Computed values

According to HSE, KLaTi2O6 (Amm2) has a computed smallest direct gap of 3.922 eV.